First-principles data

According to PBEsol, Zr2TiZn (P4_2/mmc) has an E_f of -0.10 eV per atom.
According to PBEsol, GaAl4N5 (I-4) has a calculated smallest direct gap of 3.562 eV.
At the HSE03 level, MnRu4Ga3 (R-3m) (fixed MnCo4Ga3 cell) shows a total magnetic moment per atom of 0.29 Bohr magnetons per atom.
At the r2SCAN level, MgZn3Te4 (P-43m) (biaxially strained by -3% in the (110) plane) shows a volume per atom of 28.8 Å³/atom.